DFT results

At the r2SCAN+rVV10 level, NaSc₂Zr₂C₃Cl₂ (R3̄m, no. 166) shows a shear modulus of elasticity of 80 GPa and a Young's modulus of elasticity of 194 GPa.
At the RPBE level, the (111) facet of ErCu₄Ag (F4̄3m, no. 216) shows an adsorption energy of atomic carbon at the GGA-RPBE level of 3.26 eV.
At the r2SCAN+rVV10 level, a neutral Te vacancy (V(Te)) in KAc₂AsTe₂ (P3̄m1, no. 164) shows a change in total cell magnetization due to one vacancy of 0.00 μB.
At the GGA-PBEsol level, the (112̄1) facet of LaPd₂Ga₃ (P6/mmm, no. 191) shows an electron work function of 3.9 eV.